{"compound": "Ba2MgAl3Ge4", "space_group": "C222, orthorhombic", "system": "substitutional Ga on the Al site (Ga_Al) (5-fold site), 1 out of 9", "method": "SOGGA", "DOS within ~0.4 eV of EF [states/eV per atom]": 0.317}
{"compound": "Nb3W6TaMo2", "space_group": "Immm, orthorhombic", "method": "PBEsol", "bulk modulus B [GPa]": 272}